Simulation summary

According to DFT-PBEsol, BeMg4SSe4 [R3m] has a heat of formation of -1.11 eV/atom.
According to rev-vdW-DF2, HfZrTiSeS5 [Cm] (remark: doubtful: it includes the strain energy of another functional's geometry) has a heat of formation of -1.61 eV/atom.
At the r2SCAN+D3(BJ)-ATM level, ordered Al0.5Ga1.5S3 [P1] (remark: doubtful: it includes the strain energy of another functional's geometry) shows a heat of formation of -0.99 eV/atom.
At the DFT-r2SCAN level, ordered Mg0.5Zn0.5Se [P-4m2] shows a heat of formation of -1.14 eV/atom.
At the DFT-r2SCAN level, CsTlAg2Br3Cl [P1] shows a heat of formation of -1.07 eV/atom.
According to r2SCAN+rVV10, Sr2CoZnO2Se2 [P3m1] (remark: not the ground state) has a heat of formation of -1.90 eV/atom.
According to DFT-r2SCAN, Ag2CdSiSe4 [Pmn21] has a heat of formation of -0.45 eV/atom.
According to vdW-DF3-opt2, VGa [Cmcm] has a heat of formation of -0.12 eV/atom.
At the SevenNet-0 (machine-learned potential) level, HfZr2Ni [P4/mmm] shows a heat of formation of -0.17 eV/atom.
At the DFT-HSE06 level, Ta2ZrN3 [P63/mmc] shows a heat of formation of -1.10 eV/atom.
At the DFT-HSE06 level, KVBr5Cl [Imm2] shows a heat of formation of -1.08 eV/atom.
At the r2SCAN+rVV10 level, Sc3Pd2Ga [P4/mmm] (remark: doubtful: it includes the strain energy of another functional's geometry) shows a heat of formation of -0.85 eV/atom.
According to MACE-MPA-0 (machine-learned potential), Ba3Zn2P4 [C2/m] has a heat of formation of -0.83 eV/atom.
According to DFT-PBEsol, Ti3Mo2Pt [P4/mmm] has a heat of formation of -0.43 eV/atom.
According to RPA@r2SCAN, aluminum niobate [Cmmm] has a heat of formation of -2.98 eV/atom.
At the DFT-r2SCAN level, Ba2Au [Fm-3m] shows a heat of formation of -0.53 eV/atom.
At the r2SCAN+D3(BJ) level, Rb2NaLi3H6 [C2] shows a heat of formation of -0.37 eV/atom.
At the r2SCAN+rVV10 level, HfNb2WN4 [Pmm2] (remark: doubtful: it includes the strain energy of another functional's geometry) shows a heat of formation of -1.22 eV/atom.
According to LAK, ordered ZnSe0.75Te0.25 [Cm] (remark: doubtful: it includes the strain energy of another functional's geometry) has a heat of formation of -0.80 eV/atom.
At the DFT-HSE06 level, VTaC [P21/m] shows a heat of formation of -0.64 eV/atom.
According to DFT-HSE06, V6CN5 [Amm2] has a heat of formation of -0.99 eV/atom.
According to DFT-r2SCAN, ordered Ba0.25Sr0.75Te [Cmmm] has a heat of formation of -2.06 eV/atom.
At the DFT-PBEsol level, Ba2Cd2As2O [I4/mmm] shows a heat of formation of -0.98 eV/atom.
At the DFT-PBEsol level, LiPdAu6 [I4/mmm] shows a heat of formation of -0.18 eV/atom.